First-principles data

## bare Mo(110) surface, surface Mo atom (bonded to 10 Mo, and to Cl and Si of the adsorbate; 0.1 Å above the adsorbate-free surface's top heavy atom; one of 5 alike) beside reacted Si2Cl6 (split into 2 × ClSi (on Mo) and 4 × Cl (on Mo)), adsorbed at a surface density of 0.89 × 10¹⁴ per cm²
RPBE ΔSCF on r2SCAN+rVV10 geometries results
remark: its lab check passed, but had no case like this; other products may be lower
core-level Mo 3d5/2 binding energy (from the Fermi level, calibrated to one measured line): 227.84 eV
core-level Mo 3d5/2 binding-energy shift (relative to the substrate's own line): -0.06 eV